Computed values

α-Be<sub>3</sub>N<sub>2</sub> by harmonic phonons in HSE06 (as a correction to r2SCAN's) => HSE06 frequency of the softest zone-centre optic mode (negative when imaginary) 398 cm-1, ω<sub>max</sub>(Γ) (HSE06, no LO-TO splitting) 1015 cm-1, lowest HSE06 phonon frequency among modes that double the primitive cell (negative if imaginary) 230 cm-1, largest imaginary phonon frequency (HSE06, given as negative, 0 if none) 0 cm-1, HSE06 maximum phonon frequency ω<sub>max</sub> 1081 cm-1, HSE06 mean phonon frequency ⟨ω⟩ 642 cm-1
YInSe<sub>3</sub> in R3m by r2SCAN+rVV10 => ρ 5.12 g/cm^3, formation energy with respect to competing phases 26 meV per atom, E<sub>coh</sub> per atom 4.43 eV per atom
MgGeN<sub>2</sub> in Pmc2<sub>1</sub> by r²SCAN => modulus of rigidity (G) 87 GPa, elastic modulus 221 GPa
Sn<sub>2</sub>GeTa<sub>4</sub>O<sub>13</sub> in P1, temperature: 300 by r²SCAN => average LTC at 300 K excluding isotope scattering, from r2SCAN Boltzmann transport calculations 2.31 W/m-K, 4ph scattering rate Γ<sub>4ph</sub> normalised by the total rate for heat-carrying modes at 300 K (BTE with r2SCAN force constants) 8.1 %, phonon mean free path at which the normalized cumulative κ<sub>L</sub> reaches 0.5 (BTE with r2SCAN, T = 300 K) 32.8 nm
Pt<sub>2</sub>VO<sub>6</sub> in C2/m, temperature: 300, grain: 50 by Boltzmann equation in r2SCAN+U => average phonon linewidth-to-frequency ratio at 300 K from the Boltzmann transport equation with r2SCAN+U 1.82 %
MoNF in Pc by r²SCAN => E<sub>f</sub> -1.13 eV per atom
damiaoite (PtIn<sub>2</sub>) by r²SCAN => compression modulus 108 GPa
SmHfZr<sub>4</sub>GeNbO<sub>16</sub> in P2 by r²SCAN => volume 12.0 Å^3/atom